Simulation summary

Sb2AsS2 (space group C2/m, #12), neutral vacancy on the S sublattice (V_S), at the S-rich extreme
functional: r2SCAN+rVV10
ΔEf: 1.55 eV

BiCuTe2 (space group Pnma), neutral Bi vacancy, Bi-rich
functional: r2SCAN+rVV10
ΔEf: 1.27 eV

BaLaCuTe3 (space group Pnma, #62), neutral vacancy on the Te sublattice (V_Te), at the Te-rich extreme
functional: r2SCAN+rVV10
ΔEf: 3.67 eV

BiAsTe3 (space group P2_1/m, #11), neutral vacancy on the Te sublattice (V_Te), at the Te-rich extreme
functional: r2SCAN+rVV10
ΔEf: 1.18 eV

CaLaFeTiO6 (space group P21), neutral O vacancy, O-rich
functional: r2SCAN meta-GGA
ΔEf: 4.67 eV

Zr2S3 (space group C2/m, #12), neutral vacancy on the S sublattice (V_S), at the S-rich extreme
functional: r2SCAN meta-GGA
ΔEf: 4.02 eV

HfMoN2 (space group Pnma, #62), neutral vacancy on the N sublattice (V_N), at the N-rich extreme
functional: r2SCAN meta-GGA
ΔEf: 2.42 eV

Ba3LaIr2O9 (space group P6_3/mmc, #194), neutral vacancy on the O sublattice (V_O), at the O-rich extreme
functional: r2SCAN meta-GGA
ΔEf: 3.11 eV

MgCd7Te8 (space group F-43m, #216), neutral vacancy on the Cd sublattice (V_Cd), at the Cd-rich extreme
functional: r2SCAN+rVV10
ΔEf: 2.86 eV

A-site-ordered perovskite SrCu3Ru4O12, neutral vacancy on the O sublattice (V_O), at the O-rich extreme
functional: r2SCAN meta-GGA
ΔEf: 3.71 eV

Zr4Pt2N (space group Fd-3m, #227), neutral vacancy on the N sublattice (V_N), at the N-rich extreme
functional: r2SCAN meta-GGA
ΔEf: 4.42 eV

ZnScCrS4 (space group Imma, #74), neutral vacancy on the Cr sublattice (V_Cr), at the Cr-rich extreme
functional: r2SCAN meta-GGA
ΔEf: 5.91 eV

Ag2HgSnTe4 (space group I-4, #82), neutral vacancy on the Ag sublattice (V_Ag), at the Ag-rich extreme
functional: r2SCAN+rVV10
ΔEf: 0.18 eV

In2TeSe4 (space group I4/m, #87), neutral vacancy on the In sublattice (V_In), at the In-rich extreme
functional: r2SCAN+rVV10
ΔEf: 3.82 eV

AgAlSnTe4 (space group I-4, #82), neutral vacancy on the Te sublattice (V_Te), at the Te-rich extreme
functional: r2SCAN+rVV10
ΔEf: 1.83 eV

InAlSb2 (space group P-4m2, #115), neutral vacancy on the Al sublattice (V_Al), at the Al-rich extreme
functional: r2SCAN+rVV10
ΔEf: 2.73 eV

CrTiTaO6 (space group P4_2nm, #102), neutral vacancy on the O sublattice (V_O), at the O-rich extreme
functional: r2SCAN+U
ΔEf: 5.52 eV

CaAg8Zn4 (space group I4/mmm, #139), neutral vacancy on the Ca sublattice (V_Ca), at the Ca-rich extreme
functional: DFT (PBEsol)
ΔEf: 3.07 eV

BiCu3S4 (space group Pmn2_1, #31), neutral vacancy on the Cu sublattice (V_Cu), at the Cu-rich extreme
functional: r2SCAN meta-GGA
ΔEf: 0.71 eV

LaCrAsO (space group P4/nmm, #129), neutral vacancy on the O sublattice (V_O), at the O-rich extreme
functional: r2SCAN meta-GGA
ΔEf: 4.95 eV

CuInSiS4 (space group I-4, #82), neutral vacancy on the S sublattice (V_S), at the S-rich extreme
functional: r2SCAN meta-GGA
ΔEf: 2.37 eV

Pd8Ge2Te (space group C2/m, #12), neutral vacancy on the Te sublattice (V_Te), at the Te-rich extreme
functional: r2SCAN meta-GGA
ΔEf: 2.01 eV

SrMg2N2 (space group P-3m1), neutral Mg vacancy, Mg-rich
functional: r2SCAN meta-GGA
ΔEf: 4.16 eV

Ag2InGaTe4 (space group I-4, #82), neutral vacancy on the Ag sublattice (V_Ag), at the Ag-rich extreme
functional: r2SCAN+rVV10
ΔEf: 0.38 eV

Sc3Zr5N8 (space group R-3m), neutral N vacancy, N-rich
functional: r2SCAN meta-GGA
ΔEf: 3.97 eV

LaNiAg (space group Pnma, #62), neutral vacancy on the La sublattice (V_La), at the La-rich extreme
functional: r2SCAN meta-GGA
ΔEf: 3.15 eV

wurtzite-stannite Ag2HgSnSe4, neutral vacancy on the Se sublattice (V_Se), at the Se-rich extreme
functional: r2SCAN+rVV10
ΔEf: 1.29 eV

Ba2Ta15O32 (space group R-3, #148), neutral vacancy on the O sublattice (V_O), at the O-rich extreme
functional: r2SCAN meta-GGA
ΔEf: 6.00 eV

BiFe(BO3)2 (space group R-3), neutral O vacancy, O-rich
functional: r2SCAN+U
ΔEf: 3.74 eV

CaPd2Si2 (space group I4/mmm), neutral Ca vacancy, Ca-rich
functional: r2SCAN meta-GGA
ΔEf: 3.62 eV

Hf4N3 (space group R3m), neutral N vacancy, N-rich
functional: r2SCAN meta-GGA
ΔEf: 3.54 eV

CaGeI4 (space group C2/m, #12), neutral vacancy on the Ge sublattice (V_Ge), at the Ge-rich extreme
functional: r2SCAN+rVV10
ΔEf: 2.06 eV